Simulation summary

r2SCAN+rVV10 shifted to the HSE06 gap predicts that rhombohedral Rb₃Er₃PuS₈ (No. 166) (remark: 4f levels left out) has a calculated onset above band gap of 0.22 eV, an onset of direct absorption at 10 per μm of 4.04 eV, a direct absorption at 589 nm of 0.00 per μm and an efficiency of an ideal solar cell 0.5 μm thick by direct absorption of 16.5 %.
r2SCAN+rVV10 shifted to the HSE06 gap gives monoclinic La₄AsN₂Te₂ (No. 12) a calculated onset above band gap of 0.04 eV, an onset of direct absorption at 10 per μm of 0.93 eV, a direct absorption at 589 nm of 17 per μm and an efficiency of an ideal solar cell 0.5 μm thick by direct absorption of 23.3 %.